DFT results

Compound, Space group, System, Functional, Remark, Result
rocksalt PbS, -, "Sr-on-Pb substitution, chemical potentials referenced to the elemental phases", HSE, not checked against measurements, formation energy with Fermi level in mid gap -3.51 eV; most stable charge with Fermi level in mid gap 0.00 e; formation energy with Fermi level at valence band top (charge 0) -3.51 eV
ordered In0.5Al0.5P, P-4m2, "W in an interstitial position, chemical potentials referenced to the elemental phases", rev-vdW-DF2 with HSE06 band edges, a lower state may be missing; not checked against measurements, formation energy with Fermi level in mid gap 4.71 eV; most stable charge with Fermi level in mid gap 0.00 e
rhombohedral Sb2Te3, -, "Li-on-Sb substitution, chemical potentials referenced to the elemental phases", HSE, an unsure finite-size correction; not checked against measurements, formation energy with Fermi level in mid gap -1.81 eV; most stable charge with Fermi level in mid gap -2 e; formation energy with Fermi level at valence band top (charge -2) -1.34 eV
ordered Ga0.5Al0.5Sb, P-4m2, "Ti in an interstitial position, ordered structure, atoms exchanged with the bulk elements", r²SCAN+rVV10 with HSE06 band edges, a lower state may be missing; not checked against measurements, formation energy with Fermi level in mid gap 0.85 eV; most stable charge with Fermi level in mid gap 1 e